Computed values

Si(100)-(2×1) with a monolayer of hydrogen (one H on every dimerized Si), reaction Si-H* + Ta(NMe2)5 → Si-NMe2* + TaH(NMe2)4 (ligand's swap with surface hydrogen), 1.18 nm² cell | HSE06-D3(BJ)//r2SCAN+rVV10 (remark: not checked against measurements) | activation energy from the adsorbed state: 1.29 eV | saddle-point energy relative to the reactant asymptote: 0.34 eV | reverse activation energy relative to the adsorbed products: 0.36 eV | overall barrier for reaction and desorption, taken as the largest uphill energy difference from any earlier to any later state: 1.29 eV
hydroxylated monoclinic HfO2(-111), with 2.3 terminal OH and 2.3 bridging OH per nm², ordered monolayer of the silanetriol C18H40O3Si (O-H* + R-Si(OH)3 → O-Si(OH)2R* + H2O, R = octadecyl), 2.29 molecules per nm², 1 per cell | rev-vdW-DF2 (remark: this kind of calculation missed its lab check; such tilts were far too large; the silanes aren't cross-linked; protons moved, so the layer isn't quite the equation's product; includes a rearrangement of the surface) | chain tilt angle from the surface normal: 67 °
the reaction chd* → cyclo[CH2CHCHCHCHCH]* + H* on Ir(111) precovered with 6.8 Cl per nm², 1.03 nm² cell, chd: 1,3-cyclohexadiene | rev-vdW-DF2 (remark: this method missed its lab check on clean surfaces' barriers; the barrier may be too high, as the path starts above the reactants' lowest state; the layer rearranges into a higher form than its reference, and a lower one may exist) | energy barrier for the surface reaction from the adsorbed initial state: 0.63 eV | change in apparent activation energy relative to the clean surface, both measured from the gas phase: 1.36 eV
reaction Si2H6* → SiH3SiH2* + H* on Si-terminated IrSi(011) (axes b < a < c) precovered with 4.4 PF3 per nm², 1.57 nm² cell | harmonic transition-state theory on optB88-vdW//rev-vdW-DF2 (remark: the same calculation in rev-vdW-DF2 missed its lab check on clean surfaces' barriers; the saddle has no imaginary mode on a rigid slab) | log10(k_1/s⁻¹), forward step, T = 200 °C: 8.1 | log10(k_1/s⁻¹), forward step, T = 300 °C: 8.6 | log10(k_1/s⁻¹), forward step, T = 400 °C: 8.9
Al4Sb3As [P-43m], Ti on Al's site, an ordered alloy | r2SCAN+rVV10 | Q_Bader(Ti), q = +1: 1.43 e | Q_Bader(Ti), q = 0: 1.36 e | Q_Bader(Ti), q = -1: 1.19 e
As vacancy with added O near the Al2O3/As-terminated GaAs(001) interface, 0.7 Å into the GaAs from interface 1, the upper As-terminated (001) face of GaAs against Al2O3 | HISS (remark: one site in one model; includes a wider rearrangement of the stack; the defect moves or rebonds away from this site; not checked against measurements) | E_b(O) at constant q = -1 (vs. free O atom, E_b > 0 means bound): 7.70 eV | binding energy with respect to free atomic oxygen for a mid-gap Fermi level in GaAs (positive means favourable): 7.70 eV | energy cost of removing the bound O as a free atom with E_F at the conduction band edge of GaAs: 7.70 eV
TS of the gas-phase oxygen-atom transfer RhH(PF3)3 + N2O → RhH(O)(PF3)3 + N2, triplet path, step 2 of 2 | ωB97X-D3(BJ) | interatomic distance R(N-O) for the bond cleaved during the reaction: 1.54 Å | Mayer bond order of the N–O bond broken in the reaction: 0.73 | d(Rh–O) for the bond formed by the reaction: 2.04 Å | MBO(Rh–O) for the bond formed during the reaction: 0.66
H on O's site in a stack of amorphous HfO2 between TiN(001) electrodes, 8.3 Å from the electrode's outer plane at interface 1, in the amorphous HfO2, at a site bonded to 3 Hf, 8.6×10¹³ per cm² | LAK (remark: one site in one model) | charge state at the electrode Fermi level: 1 e | Bader charge transfer from defect to electrode, in electrons gained by the electrode: 0.44 | net Bader charge of the H atom: -0.61 e
cleavage of free BCl2(NC4H8)⁺ into BCl(NC4H8) and Cl with the charge retained on the Cl fragment, ligand: pyrrolidino | ωB97M-V//ωB97X-D3(BJ) (remark: not checked against measurements) | D(0 K): 9.48 eV
am-Al2O3 with a surface OH concentration of 7.2 per nm², C atom (bonded to H and 2 C; one of 5 alike) of intact adsorbed benzaldehyde, coverage 0.90 per nm² | r2SCAN ΔSCF on r2SCAN+rVV10 geometries (remark: not checked against measurements; one small patch, and a learned potential made the glass; the surface is metastable, as it has a lower form) | initial-state part of the C 1s shift (relative to C bonded to H and 2 C in gaseous benzaldehyde, a mean over 5 such atoms): 0.84 eV
amorphous InGaZnO4 with 6.9 OH per nm², surface O atom (bonded to Ga and Zn, and to Hf of the adsorbate; 0.7 Å below the adsorbate-free surface's top heavy atom) beside the adsorbed product of the step O-Hf(NEtMe)3* + H2O → O-Hf(NEtMe)2(OH)* + HNEtMe (earlier: Hf(NEtMe)4 binds at O-H and loses NEtMe as HNEtMe), coverage 0.86 per nm² | HSE06 ΔSCF on r2SCAN+rVV10 geometries (remark: its lab check passed, but had no case like this; one small patch, and a learned potential made the glass; the surface is metastable, as it has a lower form; the product may have lower forms) | BE(O 1s) relative to E_vac of the surface prior to adsorption (single-line experimental calibration): 534.93 eV | XPS chemical shift of O 1s from the substrate component: 0.40 eV
amorphous indium gallium oxide with an atomic In:Ga ratio of 3:1, In atom (bonded to 6 O; to 5 O without the defect; 3.39 Å from the defect) at an O vacancy holding two H (charge 0; as two H on metals; the missing O was bonded to 4 In; nearest metals In at 2.2 Å, In at 2.2 Å, In at 2.2 Å, In at 2.4 Å and In at 3.7 Å) | HSE06 on r2SCAN geometries (remark: such values missed their lab check, which had only other elements; a learned potential made the glass) | ¹¹⁵In quadrupolar coupling constant C_Q: 313 MHz
diffusion of N within the plane of the Σ3 (112)/[1-10] symmetric tilt GB of FCC Cu | r2SCAN (remark: this method missed its lab check) | [1-10] diffusion activation energy, migration plus any defect formation: 0.34 eV | activation energy in the easiest direction minus the bulk value: -0.74 eV | Q_gb − Q_v + E_seg (minimum over directions, E_seg < 0 for segregation): -1.12 eV
Mo(110)-(2×1)-O (θ = 1/2, 3-fold hollow sites), surface Mo atom (bonded to O and 10 Mo, and to C of the adsorbate; 1.1 Å below the adsorbate-free surface's top heavy atom; one of 2 alike) beside the adsorbed product of the step InMe3 → InMe2* + Me*, coverage 0.89 per nm² | r2SCAN on r2SCAN+rVV10 geometries (remark: the product may have lower forms) | Bader atomic charge q(Mo) in the electronic ground state: 0.45 e | Q_Bader of Mo (final state, incl. core-hole charge): 0.01 e
MoP [P-6m2], In on Mo's site | RPBE on r2SCAN geometries (remark: not checked against measurements) | heat of solution of indium (references: bulk In and bulk Mo): 4.16 eV
cubic BN, Mg–vacancy complex (MgB–VN), charge +2 | r2SCAN (remark: such values missed their lab check, which had only other elements) | initial-state E_B(defective) − E_B(pristine) for B 1s, averaged over 3 atoms 2.2 Å from the defect center: 2.13 eV
4H-SiC [No. 186], Si-site Os (OsSi), 4H polytype, charge +2, spin 1, on the quasi-cubic site of Si, about C3v symmetry, nucleus: Si with 4 C at 1.87 to 1.94 Å, 3.16 Å from the atom with the most spin, mean of 9 alike | PBEsol on HSE06 geometries (remark: the isotropic part lacks core polarization) | ²⁹Si a_iso: -17.6 MHz | anisotropic ²⁹Si hyperfine constant b (A∥ = a + 2b): -2.73 MHz
Au on Si's site with added H near the interface of SiO2 on Si0.75Ge0.25(001) strained to Si, 3.6 Å into the Si0.75Ge0.25 from interface 1 | HSE06 (remark: one site in one model; one charge is only metastable; not checked against measurements) | +1/0 CTL relative to the Si0.75Ge0.25 VBM: -0.16 eV
beta-Ga2O3, N–Zn complex (NO–ZnGa), charge +2, spin 1, on the Ga site with 4 O at a mean 1.84 Å and the O site with 3 Ga at a mean 1.91 Å, about C1 symmetry, nucleus: Ga with 4 O at 1.78 to 2.05 Å, 2.77 Å from the atom with the most spin | DD-PBE0 on HSE06 geometries (remark: the ground state is unsure) | ⁶⁹Ga quadrupole coupling constant: 71.2 MHz | Voronoi spin population of the atom: 0.018 electrons
interstitial carbon near the 4H-SiC(11-20)/SiO2 interface, 0.7 Å into the amorphous SiO2 from interface 2, bonded to 1 C + 1 O at charge +2, bonded to 1 C + 1 O + 1 Si at charge -2 | HISS (remark: one site in one model; a metastable level in HSE06; the same calculation in HSE06 missed its lab check) | Fermi level above the 4H-SiC VBM at which charge states +2 and +1 have equal formation energy: 2.03 eV | Fermi level above the 4H-SiC VBM at which charge states +1 and 0 have equal formation energy: 0.52 eV
α-cristobalite SiO2(101) with 4.9 single silanols per nm², reaction O-H* + Ta(NtBu)(NMe2)3 → O-Ta(NtBu)(NMe2)2* + HNMe2 (first ligand exchange), 1.63 nm² cell | r2SCAN+rVV10 | zero-point energy correction to the activation barrier from the adsorbed state: -0.06 eV | zero-point correction to E_TS − E(separated reactants): -0.07 eV | zero-point correction to the adsorption energy of the unreacted molecule: -0.02 eV | vibrational zero-point energy of the separated products relative to the separated reactants: 0.01 eV
amorphous indium zinc oxide with an atomic In:Zn ratio of 5:1, O atom (bonded to 3 In and 1 Zn; 2.91 Å from the defect) at an O vacancy holding one H (charge +1; as H on metal; the missing O was bonded to 2 In and 1 Zn; nearest metals Zn at 1.9 Å, In at 2.2 Å, In at 2.6 Å, Zn at 2.7 Å and In at 3.3 Å) | LAK on r2SCAN geometries (remark: such values missed their lab check; a learned potential made the glass; includes a lasting rearrangement of the glass) | electric quadrupole coupling constant C_Q of the O-17 nucleus: 4.32 MHz
amorphous In-Zn oxide (In:Zn = 1:2), In atom (bonded to 5 O; 2.95 Å from the defect) at an O vacancy (charge +2; the missing O was bonded to 2 In and 2 Zn; nearest metals Zn at 2.3 Å, Zn at 2.3 Å, In at 2.7 Å, In at 3.0 Å and Zn at 3.0 Å) | r2SCAN (remark: not checked against measurements; a learned potential made the glass; without the cell's charged background, about 0.2 eV higher per unit of positive charge; with the core hole its sign may differ) | In 1s binding energy shift without final-state effects, relative to the In average in the defect-free film: 0.42 eV | initial-state ΔBE(In 1s) vs. the same atom without the defect: 0.28 eV
added chlorine atom in amorphous TaC, in one cell, at the most stable site, with nearby atoms Ta 2.57, Ta 2.62, Ta 2.73, C 2.79, Ta 2.81, C 2.85, C 2.89, C 2.94, Ta 3.15 Å away | r2SCAN (remark: a most stable site has a host atom moved to another place, and a lower one may have been missed; a learned potential made the glass) | Bader charge Q_B of chlorine: -0.75 e | approximate partial volume of Cl: 6.3 Å³ | largest shift in a host atom's position (one carbon atom): 3.00 Å
short-circuited metal-ferroelectric-metal capacitor of P4mm KNbO3(001) with SrO-terminated SrNbO3(001) as the metal, 17 cation planes thick, ending in NbO2, cubic perovskite SrNbO3 strained to fit the film, started as one domain, polarity named as it started, at the interface that the polarization points toward | r2SCAN+rVV10 (remark: not checked against measurements; the film split into two opposed domains, so its polarization and field are only means) | interface distance d from the film's terminal cations to the electrode's first atomic layer: 2.08 Å | vertical buckling in the electrode's terminating layer at the interface: 0.16 Å | electrode Bader charge (half nearest the interface): 1.96 e/nm² | mean Bader charge on the outermost oxygen atoms of the film: -1.31 e | maximum vertical offset Δz of the film's O from its outermost cations (positive toward the electrode): 0.25 Å
reaction Pt(CH3)3(Cp)* → Pt(cyclo[CCHCHCHCH])(CH3)3* + H* on Si-terminated PtSi(011) (axes b < a < c) precovered with 5.7 Cl per nm², 1.58 nm² cell | r2SCAN+rVV10//rev-vdW-DF2 (remark: the same calculation in rev-vdW-DF2 missed its lab check on clean surfaces' barriers; the surface itself rearranges; the layer rearranges into a higher form than its reference, and a lower one may exist; it binds differently on the clean surface) | change in apparent activation energy relative to the clean surface, both measured from the gas phase: 1.26 eV
interstitial O2 molecule in amorphous In-Ga-Zn oxide (In:Ga:Zn = 1:1:2), mean over sites beside voids | r2SCAN + transition-state theory (remark: a learned potential made the glass; not checked against measurements; it may sooner change its charge at most sites; a lower hop is often missed; one hop doesn't show how mobile it is) | log10 of the per-second rate of O2 relocation over the lowest barrier, 0 charge state, 100 °C: -10.2 | log10 of the per-second rate of O2 relocation over the lowest barrier, 0 charge state, 250 °C: -3.8 | log10 of the per-second rate of O2 relocation over the lowest barrier, 0 charge state, 400 °C: -0.2
HCl-modified GaN(0001) (1.9 HCl adsorbed per nm², top Ga initially 75% OH-capped and 25% H2O-capped), reaction HCl(g) → HCl(surface, split or whole), 1.05 nm² cell | rev-vdW-DF2//r2SCAN+rVV10 (remark: not checked against measurements; a rebuilt layer, which a real surface needn't reach; the polar slab has an unscreened field; the starting surface has a lower form) | integral reaction energy at this coverage, averaged from zero coverage: -1.67 eV | mean energy of reaction for raising the coverage from 1.0 per nm² to this value: -1.82 eV
C [Fd-3m], vacancy of C next to a vacancy of C, charge -1, spin 1/2, about Cs symmetry, nucleus: C with 3 C at 1.50 Å, 2.64 Å from the atom with the most spin | HSE06 (remark: may be spin-contaminated) | smallest-magnitude principal value of the ¹³C hyperfine tensor: 212 MHz | principal ¹³C hyperfine coupling constant of intermediate magnitude: 213 MHz | principal ¹³C hyperfine coupling constant of largest magnitude: 349 MHz | core-polarization contribution to the ¹³C isotropic hyperfine coupling constant: -49.4 MHz
Al0.25Ga0.75N/SiO2 heterostructure formed on the polar surfaces of Al0.25Ga0.75N, Al atom (bonded to 4 N at 1.79 to 1.90 Å; 1.8 Å from the defect's centre; 1.5 Å into the Al0.25Ga0.75N from the interface at the N face (000-1) of Al0.25Ga0.75N) at an N dangling bond (backed by two Ga and one Al) (charge -1; 1.0 Å into the Al0.25Ga0.75N from the interface at the N face (000-1) of Al0.25Ga0.75N) in a stack | HSE06 ΔSCF (remark: atoms' shifts narrowly missed their lab check; one small model of the interface; the frozen core made Al's shifts 12% off in test molecules) | ΔE_B(Al 2p) relative to the same atom in the defect-free system: -1.19 eV
O_i point defect near the interface of a-SiO2 on a-InGaZnO4, 6.2 Å into the amorphous SiO2 from interface 2, bonded to 1 O + 1 Si at charge 0 | HISS (remark: one site in one model; shallow levels aren't counted) | equilibrium charge state over the entire bandgap of amorphous InGaZnO4: 0.00 e
hydroxylated anatase TiO2(001), with 4.7 terminal OH per nm², O atom (in C6H15O3Ti; bonded to C and Ti; one of 2 alike) of the adsorbed product of the step O-H* + Ti(OEt)4 → O-Ti(OEt)3* + EtOH, coverage 0.78 per nm² | PBEsol ΔSCF on r2SCAN+rVV10 geometries (remark: not checked against measurements; the real surface's full reconstruction is left out; the product may have lower forms) | core-level O 1s binding-energy shift (relative to O bonded to C and Ti in gaseous Ti(OEt)4): 0.21 eV